Simulation summary

- CsUTaO6 (Pnma): r2SCAN net magnetization 0.00 μB per atom
- IrPtBe2 (Fm-3m): r2SCAN net magnetization 0.00 μB per atom
- Ta4ReC5 (R3m): r2SCAN net magnetization 0.00 μB per atom
- K$_{2}$Na$_{6}$Ni$_{3}$Ga$_{4}$ (P-3m1, trigonal): r2SCAN net magnetization 0.00 μB per atom